Simulation summary

r2SCAN with HSE06 band edges predicts that La on Ba's site in Ba4Nb2TeO12 (R3m) (site 3a at 0 0 0, in the growth that favours it most) (remark: further charges may be stable) has an E_f(q = +1, EF = E_VBM) of -2.10 eV.
r2SCAN with HSE06 band edges gives C on O's site in Li3SbO4 (P2/c) (site 4g at 0.28 0.4 0.51, in the growth that favours it most) an E_f(q = +3, EF = E_VBM) of -1.99 eV and an E_f(q = +2, EF = E_VBM) of 0.00 eV.